Simulation summary

formula & symmetry & case & theory & remark & E_surf [J m⁻²] \\
\hline
Mg2YAs2 & P-3m1 & (11-20) surface, 10.7 Å film & r2SCAN+D3(BJ)+SOC & doubtful: it includes the strain energy of another functional's geometry & 1.12 \\
Nb2WMo & Fm-3m & (110) surface, 6.8 Å film & PBEsol & - & 3.03 \\
zirconium cobalt sulfide Zr2CoS4 & Cm, no. 8 & (010) slab, 3.6-Å-thick slab & PBEsol & - & 0.89 \\
Cs3Ag2Cl3Br2 & I4/mmm, no. 139 & (100) slab, 10.2-Å-thick slab & LDA & doubtful: it includes the strain energy of another functional's geometry & 0.23 \\
strontium copper gallium silicide SrCuGaSi2 & I-4m2, no. 119 & (100) slab, 8.5-Å-thick slab & PBEsol & - & 0.88 \\
calcium palladium germanide Ca2Pd6Ge3 & P-62m, no. 189 & (10-10) slab, 12.6-Å-thick slab & PET-OMAD-S (machine-learned potential) & - & 1.03 \\
Ir-Co-Pt compound IrCo2Pt & P4/nmm, no. 129 & (100) slab, 5.6-Å-thick slab & HSE06 & doubtful: it includes the strain energy of another functional's geometry & 1.98 \\
tetragonal chromium monoboride & - & (100) slab, 7.2-Å-thick slab & SevenNet-l3i5 (machine-learned potential) & - & 3.80 \\
Ta-V-Fe compound Ta2VFe & Fm-3m, no. 225 & (110) slab, 8.7-Å-thick slab & r2SCAN & - & 2.83 \\
vanadium tungsten nitride VW3N4 & Imm2, no. 44 & (100) slab, 5.7-Å-thick slab & SevenNet-l3i5 (machine-learned potential) & - & 1.80 \\
magnesium cadmium mercury sulfide MgCd2Hg2S5 & I-4m2, no. 119 & (100) slab, 4.1-Å-thick slab & HSE06 & - & 0.28 \\
La-Pt-In compound La3Pt2In3 & P-62m, no. 189 & (10-10) slab, 13.5-Å-thick slab & PET-OMat-S (machine-learned potential) & - & 0.95 \\
Ru-Ir compound Ru2Ir & P-3m1, no. 164 & (10-10) slab, 4.7-Å-thick slab & LDA & - & 3.54 \\
Sr-Ag-Sn compound Sr2Ag6Sn & P-3m1, no. 164 & (11-20) slab, 11.9-Å-thick slab & r2SCAN+D3(BJ)-ATM & doubtful: it includes the strain energy of another functional's geometry & 0.90 \\
Mg-Y-Ir-Pt compound Mg3Y3IrPt2 & P-62m, no. 189 & (10-10) slab, 12.6-Å-thick slab & r2SCAN+D3(BJ) & - & 1.50 \\
niobium oxide Nb4O5 & P4_2/nmc, no. 137 & (001) slab, 7.2-Å-thick slab & r2SCAN & - & 2.14 \\